YCuTe₂ (#156) by derived from a calculation of effective masses (r²SCAN on HSE06's structure, without spin-orbit coupling) → n-type Fermi surface complexity factor Nv*K* 5.0
Ba₂PtTiO₆ (#225) by derived from a calculation of effective masses (r²SCAN on HSE06's structure, without spin-orbit coupling) → n-type Fermi surface complexity factor Nv*K* 28.2
copper tantalum telluride (#215) by derived from a calculation of effective masses (r²SCAN on HSE06's structure, without spin-orbit coupling) → n-type Fermi surface complexity factor Nv*K* 3.4